r2SCAN meta-GGA predicts that the Ir_Cu + O_i defect complex in Cu (space group Fm-3m, #225) (108-site cell, d_pair = 3.16 Å, 3 host neighbors in common, CN(O–Cu) = 6) has a d_min(O-Cu) of 1.96 angstrom.